Calculated properties

formula; space group; functional; formation energy from the elements [eV/atom]; experiment
NpFe4Al8; I4/mmm; r2SCAN meta-GGA; -0.33; -
LaGa2AlS6; C2/c; r2SCAN meta-GGA; -1.28; -
Rb3Mn2PaO8; C2; r²SCAN+U; -2.29; -
NiRuPt2; I4/mmm; r2SCAN meta-GGA; -0.01; -
CuNbF6; R-3; r2SCAN meta-GGA; -2.82; -
Ca3Bi2F; Pnma; r²SCAN+rVV10; -1.81; -
ZrNb4Ru5; P4/mmm; r2SCAN meta-GGA; -0.31; -
PtSe2Br6; P-1; r²SCAN+rVV10; -0.22; -
RbNa2Fe3(P2O7)2Cl; C2/c; r²SCAN+U; -2.31; -
Ti5Al2Sn; I4/mcm; r2SCAN meta-GGA; -0.32; -
ScMgAuHg; F-43m; r2SCAN meta-GGA; -0.60; -
FrGdTe2; R-3m; r²SCAN+rVV10; -1.61; -
beta-thorium disilicide; -; r2SCAN meta-GGA; -0.63; formation enthalpy = -174.1 kJ/mol, or -0.6015 eV/atom (hexagonal, 298 K)
La2NiRh3; R-3m; r2SCAN meta-GGA; -0.65; -
Ir2Cu2Zn3; P-1; r2SCAN meta-GGA; -0.11; -
La8Ir3PdAu4; R-3m; r2SCAN meta-GGA; -0.85; -
CsKZrCl6; P-31c; r²SCAN+rVV10; -2.28; -
Au14SnAs; Amm2; r2SCAN meta-GGA; 0.06; -
Ta2WBe2; P4/mbm; r2SCAN meta-GGA; -0.27; -
Hf2ZrIn; P4/mmm; r2SCAN meta-GGA; -0.22; -
CsAgZrTe3; P21/m; r²SCAN+rVV10; -0.97; -
HfCu3; Pmmn; r2SCAN meta-GGA; -0.14; -
Sr2Rh2P; C2/c; r2SCAN meta-GGA; -0.75; -
NiZnSi; P4/nmm; r2SCAN meta-GGA; -0.23; -